Calculations on orthorhombic SnWO4 (No. 52) with HSE06 yield a calculated energy gap of 2.17 eV. In experiments on it, the band gap is 1.7 eV (α (orthorhombic), indirect, approximate).